1. Ta₂WSi₆ (C222), (001) facet, 6.5 Å thick film: PBEsol avg. NN distance r_NN 2.562 Å, slab thickness between the outermost nuclei 4.479 Å, minimum interatomic distance 2.523 Å
2. Zn₅S₂Se₂Te (Imm2), (100) facet, 8.0 Å thick film: PBEsol avg. NN distance r_NN 2.351 Å, slab thickness between the outermost nuclei 6.984 Å, minimum interatomic distance 2.268 Å
3. AgAlSSe (Cc), (010) facet, 4.2 Å thick film: PBE avg. NN distance r_NN 2.342 Å, slab thickness between the outermost nuclei 3.452 Å, minimum interatomic distance 2.226 Å
4. LiGaSe₂ (R3m), (112̄0) facet, 16.2 Å thick film: PBE avg. NN distance r_NN 2.396 Å, slab thickness between the outermost nuclei 15.43 Å, minimum interatomic distance 2.285 Å
5. PtPd, slab cut parallel to the (100) plane, ~9 Å thick ({111} of the parent cubic lattice), outermost Pd replaced by Au: PBE avg. NN distance r_NN 2.772 Å, distance between the outermost atomic planes 7.270 Å, first-neighbor distance from a substitutional site to the film's host atoms 2.800 Å
6. rocksalt YSb (Fm3̄m), (110) facet, 6.5 Å thick film: PBEsol avg. NN distance r_NN 3.011 Å, slab thickness between the outermost nuclei 4.621 Å, minimum interatomic distance 2.955 Å
7. hcp Co (P6₃/mmc), (0001) facet, 10.1 Å thick film: PBE avg. NN distance r_NN 2.440 Å, slab thickness between the outermost nuclei 7.969 Å, minimum interatomic distance 2.428 Å
8. MnO, slab cut parallel to the (001) plane, thickness ≈ 11 Å, Fe substituted for the outermost Mn: PBEsol avg. NN distance r_NN 2.072 Å, distance between the outermost atomic planes 8.536 Å, first-neighbor distance from a substitutional site to the film's host atoms 2.111 Å
9. NbP (I4₁md), (110) facet, 7.0 Å thick film: PBEsol avg. NN distance r_NN 2.449 Å, slab thickness between the outermost nuclei 5.966 Å, minimum interatomic distance 2.377 Å
10. Mg₃STe₂ (P3m1), (112̄0) facet, 10.9 Å thick film: PBEsol avg. NN distance r_NN 2.578 Å, slab thickness between the outermost nuclei 9.555 Å, minimum interatomic distance 2.361 Å
11. HfZrTaSe6 (Cm), sheet, 1 layer: PBE+D3(BJ) avg. NN distance r_NN 2.633 Å, distance between the outermost atomic planes 3.282 Å, a-axis lattice constant 3.633 Å, length of lattice vector b 18.92 Å
12. tetradymite-type Bi₂Te₂Se, two-dimensional structure, 1-layer-thick film: r²SCAN+D3(BJ) avg. NN distance r_NN 3.050 Å, distance between the outermost atomic planes 7.241 Å, a-axis lattice constant 4.290 Å
13. Ni2GeSi (Pmc21), (010) surface, 17.2 Å film: PBE avg. NN distance r_NN 2.309 Å, slab thickness between the outermost nuclei 15.72 Å, minimum interatomic distance 2.230 Å
14. Hf4Al2CN (P-3m1), (11-20) surface, 8.0 Å film: PBEsol avg. NN distance r_NN 2.306 Å, slab thickness between the outermost nuclei 6.388 Å, minimum interatomic distance 2.076 Å
15. D022 NbPd₃ (I4/mmm), (100) facet, 7.9 Å thick film: PBE avg. NN distance r_NN 2.675 Å, slab thickness between the outermost nuclei 5.939 Å, minimum interatomic distance 2.652 Å
16. TiSnS₄ (C2/m), two-dimensional structure, 3L: PBE+D3(BJ) avg. NN distance r_NN 2.466 Å, distance between the outermost atomic planes 14.28 Å, average spacing between adjacent layers 5.673 Å
17. Pb3SSe2 (Immm), (001) surface, 19.2 Å film: r2SCAN avg. NN distance r_NN 2.949 Å, slab thickness between the outermost nuclei 17.26 Å, minimum interatomic distance 2.805 Å
18. rocksalt PbS, (110) facet, 10.6 Å thick film: PBE avg. NN distance r_NN 2.873 Å, slab thickness between the outermost nuclei 8.280 Å, minimum interatomic distance 2.833 Å
19. Ti2HfCN2 (Imm2), (010) surface, 8.7 Å film: PBEsol avg. NN distance r_NN 2.077 Å, slab thickness between the outermost nuclei 6.611 Å, minimum interatomic distance 1.987 Å
20. Li₄WO₄ (I4/m), (101) facet, 11.7 Å thick film: PBE avg. NN distance r_NN 1.914 Å, slab thickness between the outermost nuclei 10.84 Å, minimum interatomic distance 1.877 Å
21. BiSbTe₃ (R3m), two-dimensional structure, 1-layer-thick film: PBE+D3(BJ) avg. NN distance r_NN 3.046 Å, distance between the outermost atomic planes 7.490 Å, a-axis lattice constant 4.284 Å
22. ZrSeTe (P3m1), two-dimensional structure, 1-layer-thick film: PBE+D3(BJ) avg. NN distance r_NN 2.751 Å, distance between the outermost atomic planes 3.405 Å, a-axis lattice constant 3.820 Å
23. BiSbS₃ (C2/m), two-dimensional structure, 1-layer-thick film: PBE+D3(BJ) avg. NN distance r_NN 2.561 Å, distance between the outermost atomic planes 6.739 Å, a-axis lattice constant 3.836 Å, length of lattice vector b 14.14 Å
24. WC-type MoP, (112̄0) facet, 11.2 Å thick film: PBEsol avg. NN distance r_NN 2.406 Å, slab thickness between the outermost nuclei 9.883 Å, minimum interatomic distance 2.356 Å